Simulation summary

PtAgCuAl (Pmmm, orthorhombic) (biaxially strained by -0.8% in the (001) plane) was studied in DFT-LDA, where its near-Fermi-level density of states (DOS, window half-width ≈ 0.2 eV) equals 0.354 states/eV per atom, its average Fermi velocity equals 7.397 10⁵ m/s, its strain energy Es equals 1.441 meV atom⁻¹ and its mean in-plane stress σ∥ (positive = tensile) equals -2.109 GPa.

Ni3Pd3Sn2 (P21/m, monoclinic) (+3% [001]/[010] shear strain) was studied in vdW-DF2, where its near-Fermi-level density of states (DOS, window half-width ≈ 0.4 eV) equals 0.671 states/eV per atom.